Computed values

PBEsol predicts that the (110) surface of Co2NiGe (Fm-3m) (5.9 Å film) has a work function of 4.92 eV.
PBE predicts that a (11-20)-oriented surface of CoFe (P-6m2) (4.9 Å film) (remark: doubtful) has a work function of 4.50 eV.
r²SCAN predicts that a (001)-oriented surface of fcc Al (12.1 Å film) has a work function of 4.27 eV. Measurements on it find a work function of 4.41 eV (fcc, (001) face).
PBE gives a (100)-oriented surface of TiVO4 (Pmn2_1) (8.7 Å film) a work function of 4.48 eV.